First-principles data

amorphous InGaZnO4 of low density (5.53 g/cm³), O atom (bonded to 2 In and 1 Ga; 2.87 Å from the defect) at interstitial H (charge -1; as H on metal; nearest metals Ga at 1.6 Å, Zn at 1.7 Å, Ga at 3.1 Å, Ga at 3.1 Å and Ga at 3.1 Å) | r²SCAN (remark: such values missed their lab check; a learned potential made the glass; usually not the lowest form at this charge) | ¹⁷O C_Q 4.31 MHz | electric-field-gradient (EFG) asymmetry η 0.72